Ru3Te8 (R-3), neutral Ru interstitial, 33-atom cell, Ru-rich; r²SCAN+rVV10; E_form -1.78 eV
Y2Si2O7 (P21/m), La substituting for Y, 1 in 8; DFT (PBEsol) (remark: doubtful: the cell isn't fully relaxed); calculated largest spacing between adjacent energy levels near the Fermi level 5.176 eV; calculated HOMO-LUMO gap 5.176 eV
NiPd2Pt2Fe5 (P4mm, #99), (110) surface, d_slab = 5.6 Å; DFT (r2SCAN); total magnetic moment per atom 1.85 μ_B/atom
BiSb7O4S8 (I4mm, #107); rev-vdW-DF2 (remark: doubtful: the gap is so narrow that the bands may be inverted); orientationally averaged effective hole mass (harmonic average) 0.063 m₀